Calculated properties

rhombohedral ordered Hf₀.₃₇₅Ti₀.₆₂₅N (R3̄m); MS1; density of states N(E) averaged over approximately E_F ± 0.4 eV 0.371 states/eV per atom
RhCo4 (R-3m), (10-11) surface, 4.4 Å film; PBEsol; work function Φ 4.8 eV
NbCrN (P4/nmm); HSE06; density of states N(E) averaged over approximately E_F ± 0.4 eV 0.289 states/eV per atom
PtNiAl2 (I-4m2), Ag substituting for Pt, 1 in 9; r2SCAN+rVV10 (remark: doubtful); substitutional energy 2.1 eV
Zr5Ru (C2/m), (100) surface, 10.2 Å film; r2SCAN; average nearest-neighbor distance 2.834 Å; geometric slab thickness excluding atomic radii 8.376 Å; minimum distance between any two atoms 2.690 Å
orthorhombic BaAg₂VSe₄ (I222); r2SCAN; net magnetization 0.1 μB per atom
monoclinic MgPbBr₄ (P2/m), two-dimensional crystal, 1 layer; r2SCAN+D3(BJ); E_vac − E_VBM 6.9 eV
Ba4As2ClI (P2/m), neutral Cl vacancy, 32-atom cell; r2SCAN; total magnetic moment per cell 1 μB; largest on-site spin moment 0.019 μB
rhombohedral PrTlTe₂ (R3̄m); r2SCAN+SOC; density of states N(E) averaged over approximately E_F ± 0.2 eV 1.290 states/eV per atom; largest on-site spin moment 2.004 μB; largest single-atom μ_orb (magnitude) 0.506 μB
tetragonal Mg₂FePd₉ (P4/mmm), Mg_Pd[0] center (site 3 of 4), 48-atom cell; r2SCAN; mean outward NN displacement Δr around the defect 0.011 Å; maximum host-atom displacement 0.121 Å
tetragonal La₄Pt₄MgIn (P4/m); r2SCAN-L (remark: doubtful: it includes the strain energy of another functional's geometry); mixing energy relative to La₂Pt₂In and La₂Pt₂Mg in the P4/mbm structure -2.179 meV/atom
PtNi3Si5 (P3m1), Co substituting for Ni (next to 1 Pt and 7 Si), 1 in 12; r2SCAN; a-axis lattice constant 3.743 Å; lattice parameter c 9.874 Å; average nearest-neighbor distance at the 8-coordinate dopant site 2.346 Å; relative change in volume per atom -0.281 %
cubic MnAl (manganese aluminum) (Pm3̄m), (1 1 0) slab, 14.4 Å film; PBEsol; specific surface energy 2.0 J/m^2
3R-LaCuO₂, W_La center, 1 in 8; PBEsol (remark: doubtful: the moment doesn't fit the electron count, so bands are partly filled on this k-mesh); total magnetic moment per cell 2.874 μB; largest on-site spin moment 1.440 μB
hexagonal Cs₃As (cesium arsenide) (P6₃cm); r2SCAN; computed max. energy gap near E_F 0.319 eV; computed occupied-unoccupied gap 0.319 eV
cubic AuBiTe (P2₁3), (0 0 1) slab, 13.8 Å film; HSE12s; computed bandgap 0.0 eV